Task: estimate the r2SCAN+rVV10 result for Ag2SiTe3 (Imm2).
Answer: magnetic moment 0.00 μB/atom

Task: estimate the r²SCAN result for Cu3SiO4 (I-42m) (remark: the magnetic order is undecided).
Answer: magnetic moment 0.12 μB/atom